Calculated properties

a-B15.6Si10.2Al7.8Mg5.5O60.9
functional: DFT (r2SCAN)
remark: a learned potential made the glass
static dielectric constant ε_0: 5.43

a-Si20.3B10.9K7.8O60.9
functional: DFT (r2SCAN)
remark: a learned potential made the glass
static dielectric constant ε_0: 5.05

amorphous Si64Al36 oxide
functional: r2SCAN+rVV10
remark: a learned potential made the glass
mass density (ρ): 2.393 g/cc
Young's modulus: 79.6 GPa
mean number of nearest neighbours around a cation: 4.05
average bond length: 1.673 angstrom
formation energy per atom (E_form): -3.00 eV atom⁻¹

amorphous Mg0.45Al0.405Y0.08Si0.065O1.31
functional: a learned potential
mass density (ρ): 3.116 g/cc
atomic density (N): 83.72 atoms/nm³
mean cation co-ordination number: 4.671

a-Si40.2B2.6O3.4N53.8
functional: DFT (r2SCAN)
remark: a learned potential made the glass
static dielectric constant ε_0: 8.02

a-Si24.9Al6.1Ca5O64
functional: DFT (r2SCAN)
remark: a learned potential made the glass
static dielectric constant ε_0: 5.82

amorphous As24Ge11.5Ga10S34.9Se19.6
functional: a learned potential
mass density (ρ): 3.709 g/cc
atomic density (N): 37.24 atoms/nm³
average coordination: 2.735

amorphous gallium-germanium-antimony-sulfur (10 at.% Ga, 11.5 at.% Ge, 24 at.% Sb and 54.5 at.% S)
functional: hybrid DFT (HSE06)
remark: a learned potential made the glass
computed energy gap excluding band tails: 2.18 eV

amorphous B35Si26H25N14 at 2.157 g/cm³
functional: DFT (r2SCAN)
remark: a learned potential made the glass
static dielectric constant ε_0: 9.86

a-SiC11.5 (ρ = 3.226 g/cm³)
functional: r2SCAN with HSE06's shift
remark: a learned potential made the glass; this method failed a lab check: refractive index
real part of the refractive index at 633 nm: 2.628

tungsten-nickel-boron amorphous alloy (50 at.% W, 11 at.% Ni and 39 at.% B)
functional: DFT (r2SCAN)
remark: a learned potential made the glass
mass density (ρ): 14.74 g/cc
mean coordination number ⟨r⟩: 11.3
average bond length: 2.530 angstrom
formation energy per atom (E_form): 0.000846 eV atom⁻¹

a-Si24.9Al10.2O65
functional: r2SCAN with HSE06's shift
remark: a learned potential made the glass
computed E_Tauc: 6.76 eV
real part of the refractive index at 633 nm: 1.508

amorphous germanium-selenium (14 at.% Ge and 86 at.% Se)
functional: DFT (r2SCAN)
remark: a learned potential made the glass
static dielectric constant ε_0: 7.89

amorphous antimony-tellurium-selenium (40 at.% Sb, 12 at.% Te and 48 at.% Se)
functional: r2SCAN with HSE06's shift
remark: a learned potential made the glass; this method failed a lab check: Tauc gap, between like materials
computed E_Tauc: 1.15 eV

a-Zn28W8Ge4O60
functional: DFT (r2SCAN)
remark: a learned potential made the glass
static dielectric constant ε_0: 12.2

a-Al15.5Si14Mg5.8Y3.1O61.6
functional: a learned potential
mass density (ρ): 2.849 g/cc
atomic density (N): 77.64 atoms/nm³
mean cation co-ordination number: 4.446